Calculations on La4Sb2Te [I-42d] with r²SCAN+rVV10 yield a second-order elastic constant C11 of 120 GPa, a second-order elastic constant C12 of 35.0 GPa, a second-order elastic constant C13 of 31.0 GPa, a second-order elastic constant C33 of 114 GPa, a second-order elastic constant C44 of 24.2 GPa and a second-order elastic constant C66 of 25.1 GPa.

Calculations on DyFe4Si2 [Pnnm] with DFT (r2SCAN) yield a second-order elastic constant C11 of 180 GPa, a second-order elastic constant C12 of 89.7 GPa, a second-order elastic constant C13 of 121 GPa, a second-order elastic constant C22 of 241 GPa, a second-order elastic constant C23 of 63.6 GPa and a second-order elastic constant C33 of 270 GPa.

Calculations on ScMgPd [Cmcm] with DFT (r2SCAN) yield a second-order elastic constant C44 of 32.0 GPa, a second-order elastic constant C55 of 49.1 GPa and a second-order elastic constant C66 of 29.1 GPa.

With r²SCAN+rVV10, we obtain for ZnMoTeO6 [P21212] a second-order elastic constant C11 of 177 GPa, a second-order elastic constant C12 of 83.4 GPa, a second-order elastic constant C13 of 36.2 GPa, a second-order elastic constant C22 of 156 GPa, a second-order elastic constant C23 of 20.0 GPa and a second-order elastic constant C33 of 87.5 GPa.

Calculations on CsReCl4 [Ama2] with r²SCAN+rVV10 yield a second-order elastic constant C44 of 7.7 GPa, a second-order elastic constant C55 of 5.5 GPa and a second-order elastic constant C66 of 7.7 GPa.

Calculations on ordered CdTe0.75S0.25 [Pmn21] with r²SCAN+rVV10 yield a second-order elastic constant C44 of 11.6 GPa, a second-order elastic constant C55 of 11.7 GPa and a second-order elastic constant C66 of 12.9 GPa.

Calculations on Pt2NiAl [I4/mmm] with DFT (r2SCAN) yield a second-order elastic constant C11 of 316 GPa, a second-order elastic constant C12 of 173 GPa, a second-order elastic constant C13 of 183 GPa, a second-order elastic constant C33 of 280 GPa, a second-order elastic constant C44 of 109 GPa and a second-order elastic constant C66 of 116 GPa.

With r²SCAN+rVV10, we obtain for orthorhombic I [Cmce] a second-order elastic constant C44 of 29.2 GPa, a second-order elastic constant C55 of 3.9 GPa and a second-order elastic constant C66 of 7.4 GPa.

With DFT (r2SCAN), we obtain for Hf4Co3Ir [R-3m] a second-order elastic constant C11 of 283 GPa, a second-order elastic constant C12 of 113 GPa, a second-order elastic constant C13 of 112 GPa, a second-order elastic constant C33 of 280 GPa, a second-order elastic constant C44 of 85.5 GPa and a second-order elastic constant C14 of 0.5 GPa.

With r²SCAN+U, we obtain for NiAsO3 [P1] a second-order elastic constant C11 of 180 GPa, a second-order elastic constant C12 of 76.3 GPa, a second-order elastic constant C13 of 100 GPa, a second-order elastic constant C22 of 136 GPa, a second-order elastic constant C23 of 61.5 GPa and a second-order elastic constant C33 of 193 GPa.

With r²SCAN+U, we obtain for MgFeP4O12 [C2/c] a second-order elastic constant C46 of -6.7 GPa.

Calculations on Y6RuO12 [R-3] with DFT (r2SCAN) yield a second-order elastic constant C11 of 233 GPa, a second-order elastic constant C12 of 130 GPa, a second-order elastic constant C13 of 98.3 GPa, a second-order elastic constant C33 of 258 GPa, a second-order elastic constant C44 of 72.9 GPa and a second-order elastic constant C14 of -10.4 GPa.